Simulation summary

| Formula | Space group | Theory | E_form [eV per atom] |
|---|---|---|---|
| Ta3Nb | P4/mmm | r2SCAN | 0.00 |
| ScRuGe2 | Pbam | r2SCAN | -0.69 |
| triclinic C₂₀H₁₃N₃S | #2 | r2SCAN+rVV10 | 0.06 |
| tetragonal LaScO₃ | #140 | r2SCAN | -3.78 |
| cubic MgRh₂Bi | #225 | r2SCAN | -0.29 |
| monoclinic Nb₄W₂Ge₃C₃ | #15 | r2SCAN | -0.37 |
| rhombohedral PbNpBr₆ | #148 | r2SCAN+rVV10 | -1.40 |
| Na2PbCl6 | R-3 | r2SCAN+rVV10 | -1.47 |
| triclinic CH₆Br₃MnP | #1 | r2SCAN+rVV10 | -0.50 |
| monoclinic RhAs₂O₆ | #12 | r2SCAN | -1.09 |
| monoclinic ordered Ta₀.₆₈₇₅Nb₀.₃₁₂₅ | #6 | r2SCAN | 0.00 |
| monoclinic BaMoO₃(SeO₃) | #14 | r2SCAN | -2.09 |
| monoclinic La₄AsTeSe₂ | #10 | r2SCAN+rVV10 | -2.07 |
| monoclinic Ni₈ZnSi₂ | #12 | r2SCAN | -0.30 |
| trigonal Fr₃LaSb₂O₆ | #164 | r2SCAN | -2.07 |
| HfZrAgAu | P4mm | r2SCAN | -0.36 |
| NbMn4Pt15 | P4/mmm | r2SCAN | -0.57 |
| NdMoBO6 | P21/c | r2SCAN | -2.79 |
| rhombohedral Li₃Al₃SiO₈ | #166 | r2SCAN | -2.95 |
| monoclinic KBi(CO₃)₂ | #15 | r2SCAN | -1.60 |
| monoclinic K₂CdNpS₄ | #10 | r2SCAN+rVV10 | -1.50 |
| tetragonal KTl₃F₆ | #87 | r2SCAN | -2.20 |
| trigonal ordered W₀.₂₅Mo₀.₇₅Te₁.₅Se₀.₅ | #156 | r2SCAN+rVV10 | -0.34 |
| tetragonal Sr₂Pd₃Ga₄Sn | #115 | r2SCAN | -0.67 |
| Fr2KV3F12 | R-3 | r2SCAN+U | -3.21 |
| tetragonal LaRhIrSi₂ | #119 | r2SCAN | -1.13 |
| monoclinic Cs₂Ag(CO₃)₂ | #12 | r2SCAN | -1.50 |
| LaPtAl2Ge | I4mm | r2SCAN | -1.04 |
| SbICl4 | P1 | r2SCAN+rVV10 | -0.73 |
| orthorhombic Cs₂TiSnO₄ | #59 | r2SCAN | -2.26 |
| RbNpCl2F6 | Immm | r2SCAN+rVV10 | -2.80 |
| tetragonal Ag₂CuGaS₄ | #82 | r2SCAN | -0.34 |